{"compound": "reaction Rh(C2H4)2(Cp)* → Rh(cyclo[CCHCHCHCH])(C2H4)2* + H* on Rh(111) precovered with 3.8 NH per nm²", "system": "periodic surface cell of 1.57 square nanometres", "method": "RPBE//rev-vdW-DF2", "remark": "any barrier to entering the layer is left out", "TS energy vs. gas-phase reactant [eV]": 1.31}
{"compound": "gas-phase reaction Ge(OiPr)4 + NH3 → Ge(NH2)(OiPr)3 + iPrOH", "method": "transition-state theory on PBE0-D3(BJ)", "remark": "not checked against measurements; the barrier from the reactants' complex may be much higher", "base-10 logarithm of the per-molecule reaction rate in s⁻¹ at 200 °C and p(co-reactant) = 100 Pa": -5.8, "base-10 logarithm of the per-molecule reaction rate in s⁻¹ at 300 °C and p(co-reactant) = 100 Pa": -4.4, "base-10 logarithm of the per-molecule reaction rate in s⁻¹ at 400 °C and p(co-reactant) = 100 Pa": -3.5}
{"compound": "diamond cubic Si", "space_group": "Fd-3m", "system": "interstitial W, neutral, 1e20 defects/cm³", "method": "HSE06 (partly with r²SCAN force constants) + T-matrix and Boltzmann transport", "remark": "the same calculation in r2SCAN missed its lab check; from a small supercell, whose images affect the defect strongly", "relative decrease in lattice thermal conductivity κL at room temperature [%]": 72, "increase in thermal resistivity at room temperature [m K/kW]": 15}
{"compound": "dissociation step Zn(C2H5)(a) → Zn(a) + C2H5(a) on cobalt (0001)", "method": "RPBE//rev-vdW-DF2", "remark": "this method puts whole depositions too far uphill", "energy change of the surface reaction, each species adsorbed on its own [eV]": 0.64}
{"compound": "gas-phase reaction Al(CH3O)I2 → AlHI2 + HCHO", "method": "optB88-vdW//PBE0-D3(BJ)", "remark": "the same calculation in ωB97M-V missed its lab check on main-group barriers; the saddle lies below the separated products", "one-step enthalpy of activation, 298 K [kJ/mol]": 167.7}
{"compound": "bare Cu(100)", "system": "ordered monolayer of the phosphonic acid C8H19O3P (R-PO(OH)2 → RPO3* + H2, R = octyl)", "method": "optB88-vdW on rev-vdW-DF2 geometries", "remark": "this kind of calculation missed its lab check", "packing density with the lowest energy per molecule among 3.94, 4.51 and 5.26 [molecules/nm²]": 3.94}
{"compound": "amorphous In-Zn oxide (In:Zn = 1:3)", "system": "O atom (bonded to 1 In and 3 Zn; 3.84 Å from the defect) at an O vacancy (charge +2; the missing O was bonded to 1 In and 3 Zn; nearest metals Zn at 2.1 Å, In at 2.2 Å, Zn at 2.3 Å, Zn at 2.4 Å and In at 3.4 Å)", "method": "LAK on r²SCAN geometries", "remark": "such values missed their lab check; a learned potential made the glass; includes a lasting rearrangement of the glass", "C_Q (e²qQ/h) of ¹⁷O [MHz]": -2.70}
{"compound": "the gas-phase dissociation NEt3 → NEt2 + C2H5", "system": "parent molecule: triethylamine", "method": "CCSD(T)//ωB97X-D3(BJ)", "remark": "not checked against measurements", "bond dissociation energy (BDE) at 0 K [eV]": 3.18}
{"compound": "an adlayer of atomic H on Si-terminated TaSi2(10-12)", "system": "1.53 nm² cell", "method": "RPBE//rev-vdW-DF2", "remark": "not checked against measurements", "average formation energy per adsorbate with respect to H2 gas, 0.7 adsorbates/nm² [eV]": -0.22, "average formation energy per adsorbate with respect to H2 gas, 2.0 adsorbates/nm² [eV]": -0.21, "average formation energy per adsorbate with respect to H2 gas, 3.9 adsorbates/nm² [eV]": -0.12, "average formation energy per adsorbate with respect to H2 gas, 7.9 adsorbates/nm² [eV]": -0.10, "average formation energy per adsorbate with respect to H2 gas, 9.8 adsorbates/nm² [eV]": -0.10, "average formation energy per adsorbate with respect to H2 gas, 13.8 adsorbates/nm² [eV]": -0.09}
{"compound": "initially bare TiN(100) in which 2.8 N per nm² have been substituted by O", "system": "removal of one surface atom as Ti(g), in-plane supercell area: 0.71 nm2", "method": "rev-vdW-DF2//r²SCAN+rVV10", "remark": "not checked against measurements; an upper bound", "removal energy at the easiest site found, with any ligands taken from the surface [eV]": 7.94}
{"compound": "polar Pca2₁ phase of Hf0.5Zr0.5O2 with 6.25 cat.% Ce", "system": "(111) film, -2% biaxial strain, one Hf15Zr15Ce2O64 SQS", "method": "LDA", "remark": "not checked against measurements", "calculated energy gap (counting any defect levels) [eV]": 2.23}
{"compound": "nitrogen substituting for oxygen in amorphous indium zinc oxide with In:Zn = 1:5", "system": "O site, host d(O–Zn) = 1.94, 1.96, 1.96, 2.03 Å, EF = E_CBM, μ = ½E(N2) and ½E(O2)", "method": "HSE06", "remark": "a learned potential made the glass; not checked against measurements, and a related check on crystals missed; one site in one model", "E_f (q = +1) [eV]": 5.71, "E_f (q = -1) [eV]": 4.11}
{"compound": "gas-phase dissociation SiMe2(nPr)⁻ → SiMe2⁻ + nPr", "method": "ωB97M-V//ωB97X-D3(BJ)", "remark": "not checked against measurements", "dissociation energy at 0 K [eV]": 3.10}
{"compound": "titanium atom replacing hafnium in a free-standing 1T-HfSe2 monolayer", "method": "HSE06", "remark": "such values missed their lab check", "charge-state transition level (2+/0) referenced to the VBM [eV]": -0.52, "charge-state transition level (2+/0) under the CBM [eV]": 1.88, "ε(+2/0) vs. vacuum [eV]": -6.65, "charge-state transition level (0/-) referenced to the VBM [eV]": 0.94, "charge-state transition level (0/-) under the CBM [eV]": 0.42, "ε(0/-1) vs. vacuum [eV]": -5.20}
{"compound": "aqueous oxidation of the Si-B bond of Si(OH)3-BH3⁻ (a cluster model of boron-doped silicon) by H2O2", "system": "3 additional explicit water molecules, 1 M etchant, single-step oxidation", "method": "PBE0-D3(BJ)/SMD//B3LYP-D4", "remark": "this method missed its lab check; B3LYP-D4 and ωB97M-V disagree, so the saddle may be misplaced", "Gibbs free energy barrier at 25 °C (largest rise from the reactants or any preceding minimum) [kJ/mol]": 117.9, "log10 k (Eyring, per bond, k in s⁻¹, 25 °C, 1 M etchant)": -7.9}
{"compound": "SiCl3OC(CH3)(CHC(CH3)(O)) adsorbed at the Ni/Si-terminated (111) face of NiSi", "method": "rev-vdW-DF2", "remark": "this method missed its lab check on binding energies; a lower, chelated state may have been missed", "Gibbs free energy change on adsorption (harmonic) at 200 °C and 10 Pa [eV]": -0.60, "Gibbs free energy change on adsorption (harmonic) at 300 °C and 10 Pa [eV]": -0.29, "Gibbs free energy change on adsorption (harmonic) at 400 °C and 10 Pa [eV]": 0.02}
{"compound": "loss of NH2 from Sn(NH2)4 to give Sn(NH2)3 in the gas phase", "method": "ωB97M-V//ωB97X-D3(BJ)", "remark": "not checked against measurements", "bond dissociation energy (BDE) at 0 K [eV]": 3.14}
{"compound": "interstitial O in amorphous InGaZnO4 of low density (5.24 g/cm³)", "system": "at a site where it rests at charge 0 as a peroxide ion, with O bonded to Ga at 1.91 Å, Ga at 1.95 Å, and O bonded to In at 2.17 Å", "method": "r2SCAN", "remark": "a learned potential made the glass; not checked against measurements, and a related check on crystals missed; one site in one model", "charge-state transition level (0/2-) referenced to the VBM [eV]": 0.62}
{"compound": "aqueous reaction of water with the GeO2 model cluster GeCl(OH)2-OGeH3 that breaks the Ge–O bond", "system": "neat H₂O, associative path, 3 added explicit H₂O", "method": "ωB97M-V/C-PCM//B3LYP-D4", "remark": "this method missed its lab check", "Gibbs free energy barrier at 25 °C (largest rise from the reactants or any preceding minimum) [kJ/mol]": 22.1, "base-10 logarithm of the per-bond Eyring rate (s⁻¹) in neat water at 25 °C": 8.9}
{"compound": "α-quartz SiO2", "system": "Mg-Sn pair (Mg_Si–Sn_Si), spin state with total moment 2 μB for defect charge +2 and 1 μB for defect charge +1, metastable form of the defect at charge +1", "method": "HSE06", "remark": "it has rearranged away from the named sites; the same atoms are lower as another defect; such values missed their lab check", "effective phonon frequency ħΩ for charge state +2 in the +2/+1 configuration coordinate diagram [meV]": 33, "relaxation energy in charge state +1, from the equilibrium geometry of charge state +2 [eV]": 1.38, "SHR in charge state +1, from the geometry of charge state +2": 30, "effective phonon frequency ħΩ for charge state +1 in the +2/+1 configuration coordinate diagram [meV]": 38, "full width at half maximum of the emission band at 0 K for electron capture at charge +2 [eV]": 0.60}
{"compound": "bare Ru(0001)", "system": "reaction OctSH → C8H17S* + H* (by S-H scission; OctSH = 1-octanethiol), 1.57 nm² cell, gas at 10 Pa", "method": "transition-state theory on r²SCAN+rVV10", "remark": "this method missed its lab check on sticking probabilities; an upper limit; no saddle was found", "base-10 logarithm of the reactive sticking coefficient, 250 °C": 0.0}
{"compound": "trigonal Te", "space_group": "P3121", "system": "interstitial Cr", "method": "r²SCAN+rVV10 with HSE06 band edges", "remark": "an unsure finite-size correction; a lower state may be missing; a charge may not be stable; such peaks were too low in GaN; this method missed its lab check on levels", "Eem (radiative e⁻ capture, initial charge +2) [eV]": 0.29}
{"compound": "the gas-phase ion-pair formation e⁻ + iPr → CMe2⁺ + H⁻ + e⁻", "system": "parent molecule: isopropyl radical", "method": "r²SCAN-D4//ωB97X-D3(BJ)", "remark": "not checked against measurements", "thermochemical threshold Eth(0 K) [eV]": 11.10}
{"compound": "iPrOH adsorbed on hydroxylated anatase TiO2(001), with 4.7 terminal OH per nm²", "system": "0.78 intact molecules per nm²", "method": "ωB97M-V//r²SCAN+rVV10", "remark": "not checked against measurements; the real surface's reconstruction is left out", "adsorbate binding energy Eb (more negative = stronger binding) [eV]": -0.96}
{"compound": "MgO", "system": "Fe interstitial (Fe_i), defect charge +2, spin moment 4 μB, concentration 1·10²⁰ cm⁻³, neglecting scattering by free electrons and holes", "method": "HSE06 (partly with r²SCAN force constants) + T-matrix and Boltzmann transport", "remark": "the same calculation in r2SCAN missed its lab check on dopants that give free carriers; the defect's scattering is probably a little low; leaves out scattering by the defect's spin or reorientation", "lattice thermal conductivity κL at room temperature with the defect modeled as a massless force-constant perturbation [W/mK]": 32.0}
{"compound": "MoOF on N/Mo(110) at an N precoverage of 7.1 atoms/nm²", "system": "periodic surface cell of 1.12 square nanometres", "method": "optB88-vdW//rev-vdW-DF2", "remark": "the same calculation in rev-vdW-DF2 missed its lab check on clean surfaces; the layer rearranges into a higher form than its reference, and a lower one may exist", "adsorption energy ΔE_ads (exothermic negative) [eV]": -4.98, "change in adsorption energy relative to the clean surface (positive = weaker binding) [eV]": 0.56}
{"compound": "removal of one hydrogen atom from an isolated CHClI molecule to leave CClI", "method": "B2GP-PLYP-D3(BJ)//ωB97X-D3(BJ)", "remark": "not checked against measurements", "bond dissociation energy (BDE) at 0 K [eV]": 3.79}
{"compound": "the gas-phase dissociative electron attachment e⁻ + GaH2Cl → GaHCl + H⁻", "method": "ωB97M-V//ωB97X-D3(BJ)", "remark": "not checked against measurements", "thermochemical threshold Eth(0 K) [eV]": 2.54}
{"compound": "MeNH2 adsorbed on hydroxylated monoclinic ZrO2(-111), with 4.5 bridging OH per nm²", "system": "0.75 intact molecules per nm²", "method": "rev-vdW-DF2//r²SCAN+rVV10", "remark": "not checked against measurements; a bond of the surface opens", "adsorbate binding energy Eb (more negative = stronger binding) [eV]": -1.26}
{"compound": "La2Li2Si3", "space_group": "Cmcm", "system": "r²SCAN geometry, a < c < b setting", "method": "LAK + Boltzmann transport with a constant mean free path", "remark": "the same calculation in r2SCAN missed its lab check; the mean Hall coefficient's sign depends on the scattering that is assumed; so anisotropic that a polycrystal's value can lie far from the mean", "ordinary RH (B ∥ a, B → 0, 295 K) [×10⁻¹⁰ m³/C]": -41.0, "ordinary Hall coefficient R0 at 295 K in a weak field parallel to b (negative for electron-like carriers) [×10⁻¹⁰ m³/C]": 11.7, "RH (ordinary, B → 0, B ∥ c, T = 295 K, negative if electron-like) [×10⁻¹⁰ m³/C]": -19.0, "directional mean of the ordinary Hall coefficient for ωcτ ≪ 1 at 295 K (RH < 0 for electrons) [×10⁻¹⁰ m³/C]": -16.1}
{"compound": "a-Si3N4 with NH2 and NH surface densities of 4.3 and 4.3 nm⁻²", "system": "band of the bend of NH bonded to two Si (the highest in wavenumber of 3 such; one mode per cell), slab model with a cell area of 1.2 nm²", "method": "PBEsol", "remark": "such values missed their lab check in r2SCAN+rVV10; one small patch, and a learned potential made the glass", "harmonic vibrational frequency [cm-1]": 1138}
{"compound": "the gas-phase dissociation Si(tBu)Cl3 → SiCl3 + tBu", "method": "ωB97M-V//ωB97X-D3(BJ)", "remark": "not checked against measurements", "bond dissociation energy (BDE) at 0 K [eV]": 3.73}